Computed values

| Formula | Symmetry | Case | Theory | Remark | Result |
|---|---|---|---|---|---|
| Ti6In2CN | Fm-3m, #225 | - | N12 | - | DOS near EF (about ±0.4 eV) 0.887 states/eV per atom; E_mix (ref. Ti3InN and Ti3InC, both Pm-3m) -5.700 meV/atom |
| Sc3RuAl3Sn2 | P-62m | - | MACE-MPA-0 (machine-learned potential) | - | K0 77 GPa |
| Na2MnSnBr6 | R3, #146 | - | HSE06 | - | volume 30.4 Å^3/atom |
| Tl4As3Bi | P-43m, #215 | - | LDA | - | K0 46 GPa |
| BNbO4 | F-43m, #216 | - | SevenNet-0 (machine-learned potential) | - | longitudinal sound speed in the polycrystalline material 8.305 km/s; shear sound speed (polycrystalline) 3.450 km/s; Debye temperature ΘD from the average sound velocity 438.1 K |
| In3SbS3 | Cm, #8 | - | r²SCAN | without LO-TO splitting | highest optical phonon frequency at Γ 341 1/cm |
| RuCo2Ni2 | R-3m, #166 | +1.6% biaxial strain in the (0001) plane, other dimensions held | MACE-MPA-0 (machine-learned potential) | - | energy relative to the unstrained structure 10.02 meV/atom; ⟨σ∥⟩ (tension positive) 8.099 GPa |
| LaPd2Cd | R-3m, #166 | - | r²SCAN | - | ρ(300 K) 20.5 micro-ohm cm |
| Ba2ZnF6 | P-3m1, #164 | -0.75% uniaxial strain along [0001] | LDA | - | volume 13.4 Å^3/atom |
| Cu2CdHfS2Se2 | Fmm2, #42 | - | PBEsol | - | volume 22.0 Å^3/atom |
| V2ZnCu | P4mm, #99 | - | MS2 | doubtful: it includes the strain energy of another functional's geometry | E_f 0.06 eV/atom |
| Ru5Ni | P-6m2 | at 5 GPa | r²SCAN | - | volume 12.9 Å^3/atom |
| BaCu2AsP | I4mm, #107 | - | PET-OMAD-S (machine-learned potential) | - | elastic tensor component C44 20.27 GPa; Poisson's ratio νH in the Hill approximation 0.360; longitudinal sound speed in the polycrystalline material 3.490 km/s; shear sound speed (polycrystalline) 1.634 km/s; Debye temperature ΘD from the average sound velocity 204.9 K |
| SrMgIn4Pd2 | Immm, #71 | - | r²SCAN | - | calculated density 7.042 g cm⁻³; avg. NN distance rNN 2.747 Å; lattice parameter a 4.371 Å; b 8.032 Å; unit-cell edge length c 10.53 Å; average nearest-neighbor distance around Mg (CN = 2) 2.551 Å |
| MgHg2ZnS4 | R3m | - | HISS | - | computed minimum vertical band gap 2.032 eV; harmonic average of the effective mass of holes over crystal directions 0.390 m₀; GH 22.17 GPa; modulus of elasticity (Hill average) 59.94 GPa; elastic tensor component C11 101.2 GPa; elastic tensor component C12 51.07 GPa |
| Ti3Mo5 | Fmmm, #69 | - | HSE06 | - | E_f -0.05 eV/atom |